Simulation summary

CsCu$_{3}$S$_{4}$ (cesium copper sulfide) (No. 191) was studied in r²SCAN+rVV10, where its average volume per atom equals 24.0 Å³/atom.